Simulation summary

## hydroxylated monoclinic HfO2(-111), with 2.3 terminal OH and 2.3 bridging OH per nm², surface O atom (bonded to Hf, and to C of the adsorbate; 0.6 Å above the adsorbate-free surface's top heavy atom) beside intact adsorbed Cr(CO)6, coverage 0.76 per nm²
r2SCAN on r2SCAN+rVV10 geometries results
remark: a bond of the surface opens
ground-state QTAIM charge of O: -1.24 e

## α-In2Se3-type monolayer of Ga2S2Se (S-Ga-Se-Ga-S from the bottom), AbCaB stacking (octahedral metals, centred middle anion), cell fixed to the polar form
r2SCAN+rVV10 results
remark: not checked against measurements
energy measured from that of the polar configuration: 316.81 meV per 5-atom cell